When Al2TaC2 (C2/m) (Immm order) is calculated with RPA@r²SCAN, the configurational energy (C2/c ordering taken as zero) is 43.64 meV/atom.

We ran PET-OMAD-S (machine-learned potential) on SbSe₄Te (P2/m, No. 10) (remark: doubtful: it includes the strain energy of another functional's geometry) and found that its configurational energy (C2/c ordering taken as zero) is -0.350 meV/atom.

When LuInCl6 (C2/m) is calculated with rev-vdW-DF2, the configurational energy (C2/c ordering taken as zero) is 3.312 meV/atom.

We ran DFT (PBEsol) on NaSbTe2 (Fdd2) (remark: doubtful: the cells may differ in a second way, such as a distortion that only some of them made, so their differences needn't come from the stated change) and found that its configurational energy (C2/c ordering taken as zero) is -3.168 meV/atom.

When YScTe4 (C2) is calculated with DFT-LDA (remark: doubtful: it includes the strain energy of another functional's geometry), the configurational energy (C2/c ordering taken as zero) is -13.44 meV/atom.

When Pb₃S₂Te (C2/m, No. 12) (Immm ordering) is calculated with PET-OMat-S (machine-learned potential), the configurational energy (C2/c ordering taken as zero) is 3.886 meV/atom.

When NiPd3Au3Al (C2) is calculated with EAM (force field) (remark: doubtful: it relaxed to a cell whose proportions differ from the given one's by over 8%), the configurational energy (C2/c ordering taken as zero) is -3.431 meV/atom.

When Pb₃SSe₂ (C2/m, No. 12) (C2/m ordering) is calculated with HSE12s (remark: doubtful: it includes the strain energy of another functional's geometry), the configurational energy (C2/c ordering taken as zero) is -1.168 meV/atom.

We ran DFT-LDA on CsO₂Rb (C222₁, No. 20) (ordered C2 structure with 75% unlike-atom pairs) and found that its configurational energy (C2/c ordering taken as zero) is 2.160 meV/atom.